DFT results

We ran r2SCAN-D4//ωB97X-D3(BJ) on electron-impact ion-pair formation from gas-phase Sn(SH)₃ yielding Sn(SH)₂⁺ and SH⁻ (remark: not checked against measurements) and found that its thermochemical threshold energy at 0 K is 7.85 eV.

When the gas-phase ion-pair formation e⁻ + InCl2(NHtBu) → InCl(NHtBu)⁺ + Cl⁻ + e⁻ is calculated with PBE0-D3(BJ)//ωB97X-D3(BJ) (remark: not checked against measurements), the thermochemical threshold energy at 0 K is 7.20 eV.